Computed values

When the band of the O-H stretch of weakly hydrogen-bonded OH bonded to Si (2 modes per cell) at the reacting site before the step O-SiMe3* + [AlMe2(OiPr)]2 → O-Al2Me3(OiPr)2* + SiMe4 (earlier: SiMe3(NMe2) binds at O-H and loses NMe2 as HNMe2) on low-cristobalite SiO2(101) (single-silanol coverage: 4.9 nm⁻²) (lateral cell size 1.6 nm²) is calculated with GGA-PBEsol (remark: not checked against measurements), the IR band intensity per simulation cell (electric field along the surface normal) is 1.7 km/mol.